First-principles data

formula  space group  method  real part of the dielectric function at 633 nm  imaginary dielectric function ε_2(633 nm)
Ba1 In2 Pt2  P4/nmm, No. 129  r2SCAN meta-GGA  -9.6  13
Ba1 Ir1 P1  P213, No. 198  r2SCAN meta-GGA  10  9.8
Ga3 Pd2 Y1  Cmcm, No. 63  r2SCAN meta-GGA  -3.7  17
La1 Mg2 Y1  P4/mmm, No. 123  r2SCAN meta-GGA  -7.4  18
Ba4 Pd1  I4/mmm, No. 139  r2SCAN+rVV10  -5.5  9.4
Cu1 In2 Zr6  P-62m, No. 189  r2SCAN meta-GGA  -2.7  18
Cu3 Ni1 Sb4 Sr2  P-4m2, No. 115  r2SCAN meta-GGA  3.5  6.0
Cu1 In1 Pd4  C2/m, No. 12  r2SCAN meta-GGA  -7.7  16
orthorhombic MnCoSi  -  r2SCAN meta-GGA  5.6  25
C3 N1 Sc8  R-3m, No. 166  r2SCAN meta-GGA  1.8  9.8
Au4 Pd1 Ti1  C2/m, No. 12  r2SCAN meta-GGA  1.2  28
Au2GaBi  C2/m  r2SCAN meta-GGA  -23  20
Sc4MgAu5  P4/mmm  r2SCAN meta-GGA  -5.8  9.1
Ta3 W1  Cmmm, No. 65  r2SCAN meta-GGA  0.04  15
Ti2 Zr1  Cmcm, No. 63  r2SCAN meta-GGA  -2.6  30
Sr2Ca4As3F2  I4/mmm  r2SCAN meta-GGA  5.5  1.9
Ag1 Ba3 Pd8  R3m, No. 160  r2SCAN meta-GGA  4.9  17
Sc3AlO  Cmcm  r2SCAN meta-GGA  1.1  13
Au2 Cu1 Pt1  R3m, No. 160  r2SCAN meta-GGA  -11  14
Fe1 In1 V6  Pm-3, No. 200  r2SCAN meta-GGA  -8.5  27
Ga1 Ir4 Ta3  Pmmm, No. 47  r2SCAN meta-GGA  10  20
Ca2 La3 Pt2  C2/m, No. 12  r2SCAN meta-GGA  -7.8  13
Sr2Pt3ZnSn4  P-4m2  r2SCAN meta-GGA  -5.5  16
Co1 Mn1 Ta2  Fm-3m, No. 225  r2SCAN meta-GGA  15  21